Simulation summary

OFR2 predicts that a silicon dopant on a tungsten site in MoPt2-type Pt2W (1 out of 9) has a density of electronic states g(E) within roughly 0.4 eV on either side of the Fermi level of 0.507 states/eV per atom.